Computed values

Calculations on tungsten replacing titanium in D022 titanium trialuminide (space group I4/mmm, tetragonal) (site fraction 1/9) with HSE06 yield an energy of substitution of 0.7 eV.

With r2SCAN+SOC, we obtain for molybdenum replacing niobium in MgNbPd6 (space group P4/mmm, tetragonal) (site fraction 1/4) (remark: doubtful: it includes the strain energy of another functional's geometry) an energy of substitution of 1.7 eV.

With HSE06+D3(BJ), we obtain for strontium replacing hafnium in CdI2-type hafnium ditelluride (site fraction 1/9) an energy of substitution of 0.9 eV.

With LDA, we obtain for carbon replacing selenium in 2H-tungsten diselenide (space group P6_3/mmc, hexagonal) (site fraction 1/16) an energy of substitution of 3.3 eV.

With PET-MAD-S 1.6 (machine-learned potential), we obtain for germanium replacing silicon in Mg3Si2 (space group P4/mbm, tetragonal) (site fraction 1/16) an energy of substitution of -0.2 eV.

With HSE06, we obtain for Ta substituting for W (site 2 of 3) in V6W5Mo (space group C2/m) (1 in 10) (remark: doubtful: it includes the strain energy of another functional's geometry) an energy of substitution of 0.3 eV.

With r2SCAN, we obtain for cadmium replacing lead (site 1 of 4) in Pb4S6SeSn3 (space group Cm, monoclinic) (site fraction 1/12) an energy of substitution of 0.0 eV.

Calculations on indium replacing magnesium (site 2 of 2) in CdMg2Te6Zn3 (space group P1, triclinic) (site fraction 1/4) with PET-OMat-S (machine-learned potential) yield an energy of substitution of 1.5 eV.

With r2SCAN, we obtain for Sn substituting for Mo in HfZrMoN3 (space group P63mc) (1 in 8) an energy of substitution of 2.9 eV.

With HSE06, we obtain for gallium replacing cobalt (site 1 of 2) in Al4Co2CuRu (space group P4/mmm, tetragonal) (site fraction 1/8) an energy of substitution of 1.5 eV.

Calculations on silicon replacing gallium (site 5 of 8) in ordered GaP0.25As0.625Sb0.125 (space group Pm, monoclinic) (site fraction 1/16) with r2SCAN (remark: doubtful) yield an energy of substitution of 1.5 eV.

With HSE06, we obtain for rhodium replacing hafnium in monoclinic hafnium oxide (site fraction 1/8) (remark: doubtful: two programs disagree under PBEsol) an energy of substitution of 9.8 eV.